Computed values

compound & space group & case & functional & remark & result \\
\hline
HfTi4N4 & I4/m, No. 87 & - & DFT-PBEsol & - & density of states within about 0.4 eV of the Fermi level 0.447 states/eV per atom \\
Ba4AuGa & P4/mmm, No. 123 & barium-site yttrium (Y_Ba) (next to 5 Ba and 4 Ga), 1 out of 16 & r²SCAN+SOC & - & density of states within about 0.4 eV of the Fermi level 0.890 states/eV per atom \\
AgRhF5 & C2/c, No. 15 & neutral vacant rhodium site (Va_Rh), 28 atoms per supercell & TM & - & density of states within about 0.4 eV of the Fermi level 0.552 states/eV per atom; spin polarisation near the Fermi level -37.26 %; net spin moment of the cell 3.005 μB; largest spin moment on one atom 0.638 μB \\
La2Pd3AuAs4 & P-4m2, No. 115 & - & DFT-PBEsol & - & density of states within about 0.4 eV of the Fermi level 0.367 states/eV per atom \\
EuNbO4 & C2/c & - & DFT-PBEsol & - & density of states within about 0.4 eV of the Fermi level 1.049 states/eV per atom; spin polarisation near the Fermi level 99.80 %; largest spin moment on one atom 6.030 μB \\
Cu3Au-type PtCu3 & - & copper-site tantalum (Ta_Cu), 1 out of 24 & DFT (LDA) & - & density of states within about 0.4 eV of the Fermi level 0.332 states/eV per atom \\
Nb4AsP3 & Cm & - & HISS & doubtful: the average over energy may be far from the value at the Fermi level itself, and can even change the other way & density of states within about 0.4 eV of the Fermi level 0.137 states/eV per atom \\
alpha-WC & - & tungsten-site chromium (Cr_W), 1 out of 18 & vdW-DF2 & - & density of states within about 0.4 eV of the Fermi level 0.176 states/eV per atom \\
Ba6PtAu2Zn & R3, No. 146 & neutral platinum self-interstitial (Pt_i), 30 atoms per supercell & DFT-HSE06 & - & density of states within about 0.4 eV of the Fermi level 0.603 states/eV per atom \\
Sc2Mn2CSi2 & I4/mmm, No. 139 & neutral scandium self-interstitial (Sc_i), 35 atoms per supercell & DFT-PBEsol & - & density of states within about 0.4 eV of the Fermi level 0.768 states/eV per atom; spin polarisation near the Fermi level -1.58 %; largest spin moment on one atom 0.414 μB \\
YIn2SnSe4 & P2/m, No. 10 & tin-site antimony (Sb_Sn), 1 out of 4 & DFT-HSE06 & - & density of states within about 0.4 eV of the Fermi level 0.192 states/eV per atom \\
Ti4MnSe8 & I-4m2, No. 119 & - & DFT-HSE06 & - & density of states within about 0.4 eV of the Fermi level 0.208 states/eV per atom; spin polarisation near the Fermi level 94.60 %; largest spin moment on one atom 4.320 μB \\
InAl2NAs2 & P1, No. 1 & - & mBEEF & - & density of states within about 0.4 eV of the Fermi level 0.057 states/eV per atom \\
Sr2Au3Zn4Al & P-4m2, No. 115 & - & OFR2 & - & density of states within about 0.4 eV of the Fermi level 0.442 states/eV per atom \\
Al5Ge & Cmmm, No. 65 & - & DFT (LDA) & - & density of states within about 0.4 eV of the Fermi level 0.406 states/eV per atom \\
CaHf11Al4N4 & Cm & - & DFT-r2SCAN & - & density of states within about 0.4 eV of the Fermi level 0.466 states/eV per atom \\